Computed values

Calculations on an S atom (in C2H5S; bonded to C, and to Hf of the surface; accepting an H bond from O) of reacted EtSH (split into C2H5S (on Hf) and H (on O)) on HfO₂(-111) (monoclinic, clean surface) (0.76 nm⁻² coverage) with HSE06 ΔSCF on r2SCAN+rVV10 geometries (remark: its lab check passed, but had no case like this; other products may be lower) yield a S 2p3/2 core-level binding energy (CLBE, from the surface's pre-adsorption vacuum level, aligned to one measured peak) of 166.50 eV. Calculations on the reaction [RuF5]2(g) + 11 SiH2I2(g) → Ru2Si3(s) + 5/2 SiF4(g) + 11/2 SiI4(g) + 11 H2(g) with optB88-vdW//rev-vdW-DF2 (remark: this method missed its lab check, putting depositions too far uphill) yield an electronic energy of reaction of -22.65 eV, a Gibbs free energy change at 200 °C for gaseous reactants and products each at 1 bar of -25.52 eV, a Gibbs free energy change at 300 °C for gaseous reactants and products each at 1 bar of -26.04 eV and a Gibbs free energy change at 400 °C for gaseous reactants and products each at 1 bar of -26.58 eV.